ordered Mg0.25Cd0.5Zn0.25Te [#160] / DFT-PBEsol / calculated maximum gap around the Fermi energy 0.938 eV / calculated ε(lowest unoccupied) − ε(highest occupied) 0.938 eV
Hf5Rh4Cu [P4/mmm], (110) surface, 4.6 Å film / optB88-vdW (remark: doubtful: it includes the strain energy of another functional's geometry) / surface energy 1.79 J/m^2
Ti6C2O (001) [#136], slab thickness = 13.7 Å / HSEsol / calculated energy gap 0.00 eV
Mg12PSe11 [R3m] / r2SCAN+rVV10 / max. atomic spin moment ms 0.457 Bohr magnetons
Sr2MgBi2 (110) [#36], slab thickness = 9.4 Å / r2SCAN+D3(BJ)-ATM / electron affinity 2.35 eV
Au3Ag2In4 [#156] / DFT (r2SCAN) / cell volume per atom 22.6 Å^3/atom
Ti2InS [R3m], Se substituting for S, 1 in 7 / hybrid DFT (HSE06) / N(E) within ~0.4 eV of EF 0.534 states/eV per atom
YbCuSb [#194] / DFT-PBEsol (remark: doubtful: the average over energy may be far from the value at the Fermi level itself, and can even change the other way) / N(E) within ~0.4 eV of EF 3.917 states/eV per atom
ordered CuAlS0.5Te1.5 [#5] / DFT (LDA) / enthalpy of formation -0.43 eV per atom
Sr4HgPb2 [#166], In_Pb, on 1 of 8 sublattice sites / MS1 (remark: doubtful) / total magnetic moment per cell 0.330 Bohr magnetons / max. atomic spin moment ms 0.034 Bohr magnetons
HgGeS [P3m1], (11-20) surface, 5.3 Å film / DFT (LDA) / valence band maximum below the vacuum level 5.58 eV
Zr3NbAl2C2 [P3m1], neutral Nb-on-Zr antisite (site 1 of 3), 32-atom cell, from the pure elements / r2SCAN+SOC / formation energy 0.38 eV
Ca2Pd3Sb2 [C2/m], (100) surface, 14.9 Å film / DFT (r2SCAN) / vacuum work function 3.63 eV
Nb4W3Mo4 [C2/m], (110) surface, 4.4 Å film / r2SCAN+SOC / calculated energy gap 0.00 eV
In3Bi3Se8 [#166] / PET-OMAD-S (machine-learned potential) / cell volume per atom 29.9 Å^3/atom
ScNb2B4 [Immm], (010) surface, 6.7 Å film / PET-OMAD-S (machine-learned potential) / surface energy 3.55 J/m^2
In3Au2SbP4 [#8] / DFT (r2SCAN) / average distance from Sb to its 6 nearest neighbors 2.924 Å / average distance from P to its 6 nearest neighbors 2.723 Å
Co2PtPd [P4/nmm], (100) surface, 6.6 Å film / hybrid DFT (HSE06) / N(E) within ~0.2 eV of EF 0.291 states/eV per atom / degree of spin polarisation around EF -16.61 % / max. atomic spin moment ms 2.497 Bohr magnetons
ordered Bi2S2.5Se0.5 (010) [#12], slab thickness = 6.1 Å / DFT-PBEsol / valence band maximum below the vacuum level 5.29 eV
CaZnIn5 [#123] / SG4 / N(E) within ~0.4 eV of EF 0.426 states/eV per atom
Ti3Au4 (100) [#139], slab thickness = 6.7 Å / PET-OMat-S (machine-learned potential) / surface energy 1.75 J/m^2
Hf4C3N, slab model of the (110) surface, approximately 11 Å thick, {100} in cubic notation, with germanium replacing the outermost carbon / rev-vdW-DF2 / vacuum work function 4.57 eV
Ir2In3, slab model of the (0001) surface, approximately 11 Å thick, with Cd on the outermost In sites / HISS / calculated energy gap 0.00 eV
Rh7Al3 (100) [#12], slab thickness = 12.8 Å / AM05 / vacuum work function 4.50 eV
Pb4Sn2Se5Te [P3m1], Na substituting for Pb (site 1 of 4), 1 in 12 / hybrid DFT (HSE06) (remark: doubtful: it includes the strain energy of another functional's geometry) / substitution energy E_sub -0.65 eV
Co2AlSi2 [#164], Au_Co, on 1 of 12 sublattice sites / DFT-PBEsol / N(E) within ~0.4 eV of EF 0.263 states/eV per atom
Ti2NbAl9 [#12], Ga_Al (site 2 of 5), on 1 of 27 sublattice sites / SCAN (remark: doubtful: it includes the strain energy of another functional's geometry) / substitution energy E_sub -0.11 eV
ordered In0.75Al0.25Sb (11-20) [#156], slab thickness = 9.1 Å / hybrid DFT (HSE06) / calculated minimum vertical band gap 1.773 eV
CoNiCr4S8 [#119], H_i (q = 0), 28 atoms/cell / DFT-PBEsol (remark: doubtful) / maximum change in position of a host atom 0.145 Å
VGe2O6 [#15] / DFT-PBEsol / vL (polycrystal) 5.825 km/s / vt (polycrystal) 3.045 km/s / θD from elastic constants 436.9 K
YSc2InN4 [#10] / r2SCAN+rVV10 / cell volume per atom 12.5 Å^3/atom
CoAsP [#14] / hybrid DFT (HSE06) / average distance from Co to its 7 nearest neighbors 2.323 Å